{"compound": "ZrTiSn2S8", "system": "free-standing 2D crystal", "method": "DFT (LDA)", "mixing energy relative to isostructural ZrSnS4 and TiSnS4 sheets [meV per atom]": 3.214}